Simulation summary

[PET-OMat, by classical dynamics] K2CuF5 (space group No. 123), element: F, temperature: 600, vacancies: 2 (remark: an upper limit): log10 of F's tracer diffusion coefficient (or its upper limit) at 600 K with 2% of its sites empty, in dynamics under a universal potential = -7.03 cm²/s, log10 of F's ionic conductivity (or its upper limit) at 600 K with 2% of its sites empty, in dynamics under a universal potential = -2.01 S/cm
[PET-OMat, by classical dynamics] NiAuF6 (space group No. 148), element: F, temperature: 600, vacancies: 2 (remark: an upper limit): log10 of F's tracer diffusion coefficient (or its upper limit) at 600 K with 2% of its sites empty, in dynamics under a universal potential = -7.03 cm²/s, log10 of F's ionic conductivity (or its upper limit) at 600 K with 2% of its sites empty, in dynamics under a universal potential = -2.11 S/cm